CoPTe (Pca2₁) / SevenNet-0 (machine-learned potential) / B_0: 99 GPa
LiAgAl₂S₄ (I4̄) / HSE / B_0: 56 GPa
ordered Cs₀.₅Rb₀.₅NbN₂ (F4̄3m) / HSE / B_0: 107 GPa
InGaAl4P6 (P1) / GFN1-xTB (tight binding) / B_0: 70 GPa
Ca₃Cu₂Ga₉ (Immm) / GGA-PBEsol / B_0: 65 GPa
ordered Ba₀.₅Sr₁.₅GeAs₂ (P2₁) / PET-OMAD-S (machine-learned potential) / B_0: 38 GPa
RhPdZnAl (P4mm) / GGA-PBEsol / B_0: 187 GPa
Mn2Co3Si (Cmmm) / GGA-PBEsol / B_0: 232 GPa
Rb₂PdBrCl₂I (Amm2) / PET-MAD-S 1.6+D3(BJ) (machine-learned potential) / B_0: 13 GPa
FrCs₃H₄O₄ (P1) / PET-MAD-S 1.6 (machine-learned potential) / B_0: 21 GPa
BaMg₂Ag₄Zn (R3̄m) / PET-OMAD-S (machine-learned potential) / B_0: 46 GPa
Zr2PtPdGa2 (P-6m2) / MACE-MPA-0 (machine-learned potential) / B_0: 132 GPa
ordered LaAl₀.₂₅Ga₀.₇₅O₃ (P1̄) / r²SCAN (remark: doubtful: this method may have relaxed the cell to another structure than the given one) / B_0: 190 GPa
LaRhGa₄Si₂ (P4/mmm) / GGA-PBEsol / B_0: 102 GPa
NbV₃Te₈ (R3̄m) / rVV10 / B_0: 31 GPa
Ni₄In₃Bi₃ (Pm) / PET-OMat-S (machine-learned potential) / B_0: 69 GPa